β-Cd3TeO6 by HSE06 -> total magnetic moment per atom 0.00 μB/atom
Re2GaAlSi2 (P4mm) by HSEsol -> high-frequency dielectric constant 16.22, min. optical phonon freq. (Γ point) 142 cm⁻¹, ω_max(Γ) with LO–TO splitting 507 cm⁻¹